Computed values

crystal, symmetry, system, functional, remark, result
tetragonal Pd2Sc3Mg (110), "P4/mmm, No. 123", 9.5 Å thick film, HSE, -, theoretical band gap 0.00 eV
Sr7Ca3, P-1, "(100) surface, 11.1 Å film", v2-sregTM, doubtful, density of states within about 0.2 eV of the Fermi level 1.454 states/eV per atom
rhombohedral Mn2InBiO6, "R3, No. 146", "As dopant on a Bi site, 1 of 4 replaced", HSE, -, theoretical widest gap near the Fermi level 1.640 eV; theoretical gap between filled and empty levels 1.640 eV; net spin moment of the cell 32 μB; largest spin moment on one atom 4.318 μB
In4AsP3S4, Cm, -, MACE-MPA-0 (machine-learned potential), -, volume 21.8 Å³/atom